First-principles data

formula  space group  method  density of states within about 0.2 eV of the Fermi level [states/eV per atom]
GeSiCSn  P3m1  LDA  0.214